Computed values

Formula  Theory  Remark  Electronic reaction energy [eV]  Reaction free energy with each gas at 1 bar (200 °C) [eV]  Reaction free energy with each gas at 1 bar (300 °C) [eV]  Reaction free energy with each gas at 1 bar (400 °C) [eV]
reaction Mo((CH3)3CN)2(N(CH3)2)2(g) + 9 H2(g) → Mo(s) + 2 N2(g) + 12 CH4(g)  r2SCAN+rVV10//rev-vdW-DF2  this method missed its lab check, putting depositions too far uphill  -8.02  -10.53  -11.21  -11.84
reaction Al(CH3)3(g) + 1/3 [CuI]3(g) → Cu(s) + Al(CH3)2I(g) + CH3(g)  optB88-vdW//rev-vdW-DF2  this method missed its lab check, putting depositions too far uphill  0.82  0.35  0.26  0.18
reaction 1/2 Co2(CO)8(g) + 2 SiH3CH3(g) → CoSi2(s) + 4 CO(g) + 2 H2(g) + 2 CH4(g)  RPBE//rev-vdW-DF2  this method missed its lab check, putting depositions too far uphill  0.76  -2.72  -3.40  -4.08
the reaction IrCl(CO)3(g) + 1/4 Si2H6(g) → Ir(s) + 1/2 SiCl2(g) + 3 CO(g) + 3/4 H2(g)  optB88-vdW//rev-vdW-DF2  this method missed its lab check, putting depositions too far uphill  1.82  -0.29  -0.69  -1.08